compound  symmetry  system  method  remark  result
Ti6Ta2Mo  P-3  (0001) surface, 11.2 Å film  DFT-PBEsol  -  WF 3.48 eV
MoW₂Ta  Imm2, orthorhombic  -  BEEF-vdW  -  DOS within ~0.4 eV of E_F 0.432 states/eV per atom
AuTi₃C  Cmcm, orthorhombic  Si on the C site, 1-in-6 replacement  MACE-MPA-0 (machine-learned potential)  -  ΔE_sub 2.29 eV
ZnCsAs(112̄0)  P6̄m2, hexagonal  slab thickness = 6.3 Å  HISS+SOC  -  calculated E_g 1.84 eV
In5Ga3TeSe7  Pm  -  r2SCAN+D3(BJ)  -  a-axis length 6.877 Å; unit-cell edge length b 3.951 Å; lattice constant c 16.80 Å
GaZnTiZr  I4̄m2, tetragonal  Sc on the Zr site, 1-in-8 replacement  DFT-r2SCAN  -  DOS within ~0.4 eV of E_F 0.725 states/eV per atom
AlCuCa  -  slab cut parallel to the (100) plane, film thickness ~14 Å, plane indexed on the ordered lattice  DFT-PBEsol  -  calculated E_g 0.00 eV
ScTiSi  P4/nmm  (001) surface, 21.5 Å film  vdW-DF-cx  -  WF 2.63 eV
Bi₂Sr₂O₅  P2₁/m, monoclinic  Zn on the Bi site (site 2 of 2), 1-in-8 replacement  DFT-PBEsol  -  ΔE_sub 1.55 eV
Y₄Ba₃O₉  R3, rhombohedral  La on the Ba site (site 3 of 3), doped with 16.7% lanthanum  HLE17  -  total spin magnetic moment of the cell 1.029 Bohr magnetons; largest local magnetic moment (spin contribution) 0.217 Bohr magnetons
GaPdLa  P6̄2m, hexagonal  -  MS-B86bl  -  DOS within ~0.2 eV of E_F 0.648 states/eV per atom
CdZn3S4  Cm  (010) surface, 3.9 Å film  PET-MAD-S 1.6 (machine-learned potential)  -  surface energy 0.39 J/m2
CaCd2  P63/mmc  -  SevenNet-l3i5 (machine-learned potential)  -  mean atomic volume 25.8 A^3/atom
SrZrO3  Pnma  -  DFT-HSE06  -  median optical transition energy E_med 10.15 eV
SnGe4S2Te3  R3m  (11-20) surface, 4.1 Å film  DFT-HSE06  doubtful: it includes the strain energy of another functional's geometry  surface energy 0.14 J/m2
Ti4InGeN2  P-6m2  -  DFT-HSE06  -  DOS within ~0.4 eV of E_F 0.414 states/eV per atom